Task: estimate the EAM (force field) result for Au5Co (P4/mmm).
Answer: modulus of rigidity (Hill average) 33.75 GPa, Hill-averaged Young's modulus 95.03 GPa, single-crystal elastic constant C11 229.4 GPa, single-crystal elastic constant C12 132.1 GPa, single-crystal elastic constant C13 159.8 GPa and single-crystal elastic constant C33 186.4 GPa

Q: What does DFT-PBEsol give for SnIn2Cu2Sb (R3m) (at the lattice parameters of Au2In2SnSb)?
A: The modulus of rigidity (Hill average) is 13.83 GPa, the Hill-averaged Young's modulus is 36.56 GPa, the single-crystal elastic constant C11 is 54.20 GPa, the single-crystal elastic constant C12 is 21.76 GPa, the single-crystal elastic constant C13 is 26.89 GPa and the single-crystal elastic constant C33 is 47.88 GPa.

Q: What does EAM (force field) give for Ni3PtPd2 (R-3m)?
A: The modulus of rigidity (Hill average) is 49.81 GPa, the Hill-averaged Young's modulus is 137.2 GPa, the single-crystal elastic constant C11 is 269.7 GPa, the single-crystal elastic constant C12 is 172.3 GPa, the single-crystal elastic constant C13 is 132.8 GPa and the single-crystal elastic constant C33 is 267.5 GPa.

Q: What does DFT-PBEsol give for chalcopyrite LiInTe2 (I-42d)?
A: The modulus of rigidity (Hill average) is 10.32 GPa, the Hill-averaged Young's modulus is 27.35 GPa, the single-crystal elastic constant C11 is 33.23 GPa, the single-crystal elastic constant C12 is 19.84 GPa and the single-crystal elastic constant C13 is 22.69 GPa.

Task: estimate the PET-OMat-S (machine-learned potential) result for Ni2Ca3Sr2 (C2/m) (at the lattice parameters of Sr2Ca3Pt2).
Answer: modulus of rigidity (Hill average) 12.68 GPa, Hill-averaged Young's modulus 32.10 GPa, Poisson's ratio (Voigt–Reuss–Hill average) 0.266, longitudinal sound speed in the polycrystalline material 3.583 km s⁻¹, polycrystalline shear wave velocity 2.023 km s⁻¹ and Debye temperature derived from elastic moduli 211.9 K

Q: What does HSE12 give for TiPt2Al (P4/mmm) (remark: doubtful: differences from other cells or methods may come from unequal k-meshes, smearings or other settings)?
A: The modulus of rigidity (Hill average) is 96.33 GPa, the Hill-averaged Young's modulus is 251.6 GPa, the single-crystal elastic constant C11 is 354.8 GPa, the single-crystal elastic constant C12 is 119.0 GPa, the single-crystal elastic constant C13 is 170.9 GPa and the single-crystal elastic constant C33 is 316.0 GPa.

Task: estimate the EAM (force field) result for Co3Cu2Ni (C2/m).
Answer: modulus of rigidity (Hill average) 66.36 GPa, Hill-averaged Young's modulus 174.9 GPa, Poisson's ratio (Voigt–Reuss–Hill average) 0.318, longitudinal sound speed in the polycrystalline material 5.288 km s⁻¹, polycrystalline shear wave velocity 2.733 km s⁻¹ and Debye temperature derived from elastic moduli 406.0 K

Task: estimate the MACE-MPA-0 (machine-learned potential) result for RuMo7 (Im-3m) (at the lattice parameters of V7Ru).
Answer: modulus of rigidity (Hill average) 120.4 GPa, Hill-averaged Young's modulus 334.6 GPa, single-crystal elastic constant C11 636.5 GPa, single-crystal elastic constant C12 435.0 GPa, single-crystal elastic constant C44 135.7 GPa and Poisson's ratio (Voigt–Reuss–Hill average) 0.389